Computed values

Rb2ZrBr6, (111) film, about 12 Å thick (on the ordered crystal's own axes) by HISS => ionization potential 7.53 eV
Al2O3 (aluminum(III) oxide) (P63/mmc, No. 194), (10-10)-oriented surface, 5.2 Å film by LDA => ionization potential 6.82 eV
(001) NaAsS2 surface (C2/c, No. 15), 8.2 Å film by vdW-DF2 => ionization potential 5.32 eV
InPbClI2 (Cmcm, No. 63), two-dimensional crystal, 3 layers by N12-SX => ionization potential 5.59 eV
(110) TiSnS4 surface (Imma, No. 74), 5.0 Å film by r²SCAN => ionization potential 6.27 eV
(010) Cd3HgSe4 surface (Pmn21, No. 31), 14.9 Å film by HSE06 => ionization potential 6.15 eV
(100) CdHg2STe2 surface (Imm2, No. 44), 4.5 Å film by HISS+SOC => ionization potential 5.70 eV
(110) ScMoO4F surface (C2/m, No. 12), 10.5 Å film by PBEsol => ionization potential 8.60 eV
PbSnS2 (P21/c, No. 14), two-dimensional crystal, 2 layers by HISS => ionization potential 4.83 eV
(10-11) RaCa2As2 surface (P-3m1, No. 164), 11.2 Å film by vdW-DF-cx => ionization potential 3.32 eV
CdSnSCl2 (Cmcm, No. 63), two-dimensional crystal, 1 layer by HSE12s => ionization potential 6.72 eV
BiSbTe3 (R3m, No. 160), two-dimensional crystal, 2 layers by HSE06 (remark: doubtful) => ionization potential 5.14 eV